First-principles data

With DFT-PBE, we obtain for PdNi3 [Fm-3m] a lowest zone-center optical phonon frequency (negative if imaginary) of 164.7 1/cm. Calculations on La2SSe2 [P-6m2] (-1.5% biaxial strain in the (10-10) plane, other dimensions held) with GW (G0W0 from PBE) yield a theoretical minimum vertical band gap of 2.438 eV. Calculations on ordered Ge0.875Si0.125C [P3m1] (+0.8% biaxial strain in the (0001) plane) with rev-vdW-DF2 yield a unit-cell edge length a of 3.013 Å, a c lattice constant of 26.62 Å, a crystallographic density D_x of 5.018 g/cm^3, a ⟨d_NN⟩ of 1.898 Å, a shortest center-to-vertex distance in the Si coordination polyhedron of 1.844 Å and a distance from silicon to the furthest atom in its first coordination sphere of 1.909 Å. With DFT (r2SCAN), we obtain for NaAu4Sb2 [R-3m] a formation energy per atom of -0.13 eV per atom. With DFT-PBE, we obtain for Mg2ZrTiO6 [P4/mmm] a crystallographic density D_x of 3.717 g/cm^3, a ⟨d_NN⟩ of 2.087 Å, a unit-cell edge length a of 3.998 Å, a c lattice constant of 7.927 Å and an average nearest-neighbor distance at the 12-coordinate Mg site of 2.825 Å. With DFT (LDA), we obtain for a sheet of BaIn2Te4 (on the lattice of BaBi2Te4) a conduction band minimum below the vacuum level of 5.27 eV. Calculations on La2CuTiS6 [Fm-3m] with SevenNet-0 (machine-learned potential) yield a formation energy per atom of -1.32 eV per atom. With WC, we obtain for Co6Cu [R-3m] (+2% biaxial strain in the (0001) plane) a density of states within about 0.2 eV of the Fermi energy of 0.999 states/eV per atom, an electron spin polarization in an energy window around E_F of -68.02 % and a maximum atom-resolved spin moment of 1.678 Bohr magnetons.